Simulation summary

r2SCAN+U gives CoIrF6 (R-3) an elastic constant (C15) of 0.2 GPa.
DFT (r2SCAN) gives Au4Ba7Pd (Cm) an elastic constant (C11) of 37.1 GPa, an elastic constant (C12) of 19.8 GPa, an elastic constant (C13) of 15.4 GPa, an elastic constant (C22) of 39.1 GPa, an elastic constant (C23) of 14.7 GPa and an elastic constant (C33) of 34.7 GPa.
DFT (r2SCAN) gives AlMg2Zn (Amm2) an elastic constant (C11) of 123 GPa, an elastic constant (C12) of 35.0 GPa, an elastic constant (C13) of 36.5 GPa, an elastic constant (C22) of 63.9 GPa, an elastic constant (C23) of 46.4 GPa and an elastic constant (C33) of 100 GPa.
DFT (r2SCAN) predicts that CuO6WZn2 (P1) has an elastic constant (C11) of 285 GPa, an elastic constant (C12) of 126 GPa, an elastic constant (C13) of 118 GPa, an elastic constant (C22) of 272 GPa, an elastic constant (C23) of 70.5 GPa and an elastic constant (C33) of 88.8 GPa.
r2SCAN+U gives SmCoB5O10 (P21/c) an elastic constant (C11) of 227 GPa, an elastic constant (C12) of 105 GPa, an elastic constant (C13) of 140 GPa, an elastic constant (C22) of 284 GPa, an elastic constant (C23) of 124 GPa and an elastic constant (C33) of 273 GPa.
DFT (r2SCAN) predicts that Ge2N2O (Cmc2_1) has an elastic constant (C44) of 62.9 GPa, an elastic constant (C55) of 57.3 GPa and an elastic constant (C66) of 68.1 GPa.
DFT (r2SCAN) predicts that PdPtRh2 (P4mm) has an elastic constant (C11) of 402 GPa, an elastic constant (C12) of 160 GPa, an elastic constant (C13) of 199 GPa, an elastic constant (C33) of 335 GPa, an elastic constant (C44) of 118 GPa and an elastic constant (C66) of 87.9 GPa.
DFT (r2SCAN) gives Ni7Th2 (R-3m) an elastic constant (C11) of 247 GPa, an elastic constant (C12) of 134 GPa, an elastic constant (C13) of 105 GPa, an elastic constant (C33) of 243 GPa, an elastic constant (C44) of 53.8 GPa and an elastic constant (C14) of 6.2 GPa.
DFT (r2SCAN) gives Au5In2Sn2 (C2/m) an elastic constant (C46) of 8.5 GPa.
DFT (r2SCAN) predicts that N2TaY (R-3m) has an elastic constant (C11) of 435 GPa, an elastic constant (C12) of 141 GPa, an elastic constant (C13) of 172 GPa, an elastic constant (C33) of 442 GPa, an elastic constant (C44) of 183 GPa and an elastic constant (C14) of 49.0 GPa.
r2SCAN+rVV10 gives C14H18F6N2O2 (P-1) an elastic constant (C44) of 8.7 GPa, an elastic constant (C55) of 7.0 GPa, an elastic constant (C66) of 8.3 GPa, an elastic constant (C14) of -4.2 GPa, an elastic constant (C15) of 0.0 GPa and an elastic constant (C16) of -1.2 GPa.
r2SCAN+U predicts that CrGaNiO4 (P4_122) has an elastic constant (C11) of 343 GPa, an elastic constant (C12) of 136 GPa, an elastic constant (C13) of 165 GPa, an elastic constant (C33) of 310 GPa, an elastic constant (C44) of 101 GPa and an elastic constant (C66) of 75.4 GPa.
DFT (r2SCAN) gives Mg2CuZn2 (Cmc21) an elastic constant (C44) of 39.4 GPa, an elastic constant (C55) of 50.7 GPa and an elastic constant (C66) of 49.0 GPa.
DFT (r2SCAN) predicts that Mn2TiV6 (C2/m) has an elastic constant (C44) of 44.8 GPa, an elastic constant (C55) of 67.1 GPa, an elastic constant (C66) of 41.8 GPa, an elastic constant (C15) of 19.4 GPa, an elastic constant (C25) of 12.0 GPa and an elastic constant (C35) of -28.2 GPa.
DFT (r2SCAN) gives Pt6ScY (P4/mmm) an elastic constant (C11) of 285 GPa, an elastic constant (C12) of 158 GPa, an elastic constant (C13) of 156 GPa, an elastic constant (C33) of 287 GPa, an elastic constant (C44) of 99.2 GPa and an elastic constant (C66) of 99.6 GPa.
DFT (r2SCAN) predicts that Mo3Ti2V2 (R-3m) has an elastic constant (C11) of 268 GPa, an elastic constant (C12) of 141 GPa, an elastic constant (C13) of 141 GPa, an elastic constant (C33) of 222 GPa, an elastic constant (C44) of 80.5 GPa and an elastic constant (C14) of -12.8 GPa.